When hydrolysis of the B-O bond in B(OH)$_{2}$-OSi(OH)$_{3}$ (a borosilicate glass cluster model) by water in aqueous solution (1 extra explicit H2O, pure water, associative mechanism) is calculated with PBE0-D3(BJ)/SMD//B3LYP-D4 (remark: this method missed its lab check), the Gibbs energy barrier at 25 °C (largest rise from the reactants or any minimum reached first) is 77.1 kJ/mol and the log10 of the Eyring rate per bond in s⁻¹ (25 °C, in pure water) is -0.7.
When the gas-phase protolysis Rh(EtCp)(cod) + HCl → Rh(cod)Cl + EtCpH (EtCpH: 1-ethylcyclopentadiene, cod: 1,5-cyclooctadiene) is calculated with ωB97M-V//ωB97X-D3(BJ) (remark: this method missed its lab check on transition metals' reaction enthalpies), the reaction enthalpy at 298 K is 83.9 kJ/mol, the Gibbs energy of reaction at 100 °C and 1 bar is 61.5 kJ/mol, the Gibbs energy of reaction at 200 °C and 1 bar is 55.4 kJ/mol, the Gibbs energy of reaction at 300 °C and 1 bar is 49.5 kJ/mol and the Gibbs energy of reaction at 400 °C and 1 bar is 43.6 kJ/mol.